First-principles data

formula, space group, case, method, remark, result
ZrRhNiCu, Pmmm, +3% uniaxial strain along [001], r2SCAN meta-GGA, -, largest Rh–ligand distance in the first coordination shell 2.821 Å; average lateral strain -0.860 %
Mg₄NiRh, Cmmm, -2% biaxial strain in the (010) plane, r2SCAN meta-GGA, -, largest Rh–ligand distance in the first coordination shell 2.653 Å; (010) out-of-plane strain 1.287 %
TiRh₂, Cmmm, +0.5% biaxial strain in the (001) plane, r2SCAN meta-GGA, -, largest Rh–ligand distance in the first coordination shell 2.845 Å; (001) out-of-plane strain -0.517 %
VFeRhPt, Pmmm, +0.5% uniaxial strain along [001], r2SCAN meta-GGA, doubtful, largest Rh–ligand distance in the first coordination shell 2.725 Å; average lateral strain -0.165 %
Rh₂Ni₂Mg₃In, Fmmm, -, r2SCAN meta-GGA, -, largest Rh–ligand distance in the first coordination shell 2.681 Å
Mg₃RhGa₂, Immm, -2% uniaxial strain along [100], r2SCAN meta-GGA, -, largest Rh–ligand distance in the first coordination shell 2.718 Å
Ru2RhNiAl4, Pmm2, -2% uniaxial strain along [100], r2SCAN meta-GGA, -, largest Rh–ligand distance in the first coordination shell 2.988 Å; average lateral strain 0.550 %
Mg₂Rh₃In, Cmmm, -0.75% uniaxial strain along [100], r2SCAN meta-GGA, -, largest Rh–ligand distance in the first coordination shell 2.730 Å; average lateral strain 0.213 %
RhBr₃, C2/m, at 4 GPa, HSE06+D3, -, largest Rh–ligand distance in the first coordination shell 2.453 Å; change in cell volume -13.19 %